DFT results

Q: What does rMS-RPBEl give for orthorhombic BaAg2SiSe2Te2 (space group Fmm2)?
A: The electron band mass is 0.16 m0.

Task: estimate the MS0 result for a two-dimensional structure of rhombohedral lutetium oxide bromide (space group R-3m) (2-layer slab).
Answer: electron band mass 0.89 m0

Task: estimate the rVV10 result for a sheet of SrInBF6 (space group P1) (2 layers).
Answer: electron band mass 0.67 m0

Q: What does DFT-LDA give for HgPb2Br4 (space group C2/m)?
A: The electron band mass is 0.23 m0.

Task: estimate the HSE06+D3(BJ) result for monoclinic WMoS3Se (space group C2/m).
Answer: electron band mass 0.53 m0

Q: What does r²SCAN+D3(BJ) give for BSe (space group R3m)?
A: The electron band mass is 0.36 m0.

Q: What does TM give for triclinic SrAs2Se2S2 (space group P1)?
A: The electron band mass is 0.32 m0.

Task: estimate the r²SCAN+D3(BJ) result for Cu2SnCl6 (space group R-3).
Answer: electron band mass 0.45 m0

Task: estimate the DFT (PBEsol) result for K2I3Br (space group C2/m).
Answer: electron band mass 0.59 m0

Q: What does HSE06 hybrid DFT give for tetragonal AgCuAl2Te4 (space group I-42m)?
A: The electron band mass is 0.15 m0.

Task: estimate the HISS result for a two-dimensional structure of beta-tellurium(I) iodide (1-layer-thick film).
Answer: electron band mass 0.38 m0

Task: estimate the rVV10 result for a sheet of BiRhBr6 (space group C2) (1 layer).
Answer: electron band mass 2.50 m0